We ran GGA-PBEsol on Zn3Cd3SnGe5As12 (P1) and found that its enthalpy of mixing ΔH_mix from the P1 end members ZnCdGe2As4 and ZnCdSn2As4 is 2.211 meV per atom.